DFT results

Calculations on a 3-layer stack of α-In2Se3-type Ga2Se3 (fourfold side down) in AbBcA BaAcB AbBcA stacking (sites labeled bottom to top, uppercase for anions and lowercase for cations) with rev-vdW-DF2 (remark: not checked against measurements) yield a lattice constant set equal to that of the freestanding monolayer of 3.808 Å. Calculations on a bilayer of α-In2Se3-type Al2Se3 (fourfold side up) on α-In2Se3-type Al2Se3 (fourfold side down) sliding from AbBcA BcAaB to AbBcA CaBbC stacking (sites labeled bottom to top, uppercase for anions and lowercase for cations) with r2SCAN+rVV10 (remark: not checked against measurements) yield a lattice constant set equal to that of the freestanding monolayer of 3.748 Å, a magnitude of the vacuum-level difference across a freestanding α-In2Se3-type Al2Se3 layer on this lattice of 1.949 V, an interlayer binding energy (in AbBcA BcAaB stacking) of 15.81 meV/Å² and a peak interlayer shear stress (out of AbBcA BcAaB stacking) of 306 MPa. With DFT-LDA, we obtain for WS2 multilayer (6 layers, AbA/BcB/AbA/BcB/CaC/BcB stacking, bottom to top) (sites labeled bottom to top, uppercase for anions and lowercase for cations) (remark: not checked against measurements) a lattice constant set equal to that of the freestanding monolayer of 3.131 Å, an electrostatic potential difference (vacuum above minus vacuum below) of -78.6 mV and a vertical electric polarisation P_2D (upwards taken as positive) of -0.696 pC/m.